## rhombohedral Ca2OsBiO6 (space group R-3, #148), under biaxial strain of -3% in the (0001) plane, other dimensions fixed
HSE12 results
net magnetization: 0.30 μB/atom